{"formula": "monoclinic GeSiN2O", "sg": "P21", "xc": "PW91", "remark": "doubtful: it includes the strain energy of another functional's geometry", "formation energy per atom [eV per atom]": -1.1}
{"formula": "Bi2Te3", "sg": "R-3m", "case": "sheet, 1 layer", "xc": "optB88-vdW", "remark": "doubtful: it includes the strain energy of another functional's geometry", "formation energy per atom [eV per atom]": -0.1}